Simulation summary

Q: What does r2SCAN+rVV10 give for Co substituting for Fe in TaRuFeAl (space group F-43m) (1 in 8)?
A: The net spin magnetic moment per cell is 1 Bohr magnetons and the largest local magnetic moment (spin contribution) is 1.103 Bohr magnetons.

Task: estimate the optPBE-vdW result for neutral interstitial Nb in Ba3MgTaNbO9 (space group P3m1) (30 atoms per supercell, pure elements as reference) (remark: doubtful: it includes the strain energy of another functional's geometry).
Answer: defect formation enthalpy ΔHf 7.33 eV

Task: estimate the r2SCAN result for a neutral Ba vacancy (site 2 of 5) in Ba3Ge4 (space group Cmmm) (28-atom supercell, Ba-rich conditions) (remark: doubtful: it includes the strain energy of another functional's geometry).
Answer: defect formation enthalpy ΔHf 2.95 eV

Task: estimate the HSE06 result for the CeAgSi2 (001) surface (space group Cmcm) (film thickness 8.3 Å).
Answer: net magnetic moment μ 0.26 μ_B/atom

Q: What does PBEsol give for a neutral In vacancy (next to 12 Rh) in Rh7In3 (space group P-1) (supercell size: 30 atoms)?
A: The N(E) within ~0.4 eV of EF is 1.186 states/eV per atom.

Task: estimate the PET-MAD-S 1.6 (machine-learned potential) result for a Ga dopant on a Si site (site 1 of 4) in Sn4Si4C3Ge5 (space group P1) (1 out of 8).
Answer: substitution energy -0.46 eV

Task: estimate the HSE06 result for a neutral Al vacancy (site 1 of 6) in Al6P3As2Sb (space group Cm) (supercell size: 36 atoms) (remark: doubtful).
Answer: computed maximum bandgap in the neighbourhood of the Fermi energy 0.435 eV

Task: estimate the PBEsol result for Pb3PdO4 (space group I4/mmm).
Answer: reflectance at 589 nm 41.29 %, refractive index n (λ = 589 nm) 3.773, extinction coefficient at 589 nm 1.711, refractive index n (λ = 193 nm) 1.398 and extinction coefficient at 193 nm 2.102

Task: estimate the MACE-MPA-0 (machine-learned potential) result for neutral antisite Ir on the As sublattice in IrAsTe (space group P213) (48 atoms per supercell, pure elements as reference).
Answer: defect formation enthalpy ΔHf 3.00 eV

Task: estimate the BEEF-vdW result for a neutral Al vacancy in In2AlP3 (space group P21) (24 atoms per supercell, pure elements as reference) (remark: doubtful: it includes the strain energy of another functional's geometry).
Answer: defect formation enthalpy ΔHf 3.76 eV

Q: What does PBEsol give for ordered ZnSnP1.5As0.5 (space group C2)?
A: The polycrystalline shear modulus in the Voigt-Reuss-Hill approximation is 38.60 GPa, the Young's modulus (Voigt–Reuss–Hill average) is 97.80 GPa and the Poisson's ratio (Hill) is 0.267.

Task: estimate the r2SCAN result for a (100)-oriented film of La2SnSe5 (thickness ≈ 12 Å, indices referred to the ordered cell, Te substituted for the outermost Se).
Answer: computed bandgap 0.00 eV

Task: estimate the r2SCAN result for tetragonal Y2Ge2O7.
Answer: bulk modulus B0 147 GPa

Q: What does r2SCAN give for the SrY4Se5 (100) surface (space group C2/m) (film thickness 11.8 Å)?
A: The electron work function is 3.20 eV.

Q: What does EV93 give for the Gd2O2Te (101) surface (space group I4/mmm) (film thickness 3.7 Å)?
A: The largest local magnetic moment (spin contribution) is 6.744 Bohr magnetons.

Task: estimate the rVV10 result for ordered W0.4Mo0.6S1.2Se0.8 (space group Cm).
Answer: volume per atom 19.7 Å^3/atom